Calculated properties

Formula  Space group  System  Method  Result
Zr2FeIr  P4/mmm  parallel spin configuration  SCAN+rVV10  net magnetization 0.25 μB/atom
Zr2W3TiC6  P4mm  -  SG4  density of electronic states g(E) within roughly 0.4 eV on either side of the Fermi level 0.374 states/eV per atom
Mg2Pb3Se4Te  Imm2  -  MACE-MPA-0 (machine-learned potential)  formation energy -0.66 eV atom⁻¹
Ag9Al5Ga  R3  -  PBEsol  formation energy -0.02 eV atom⁻¹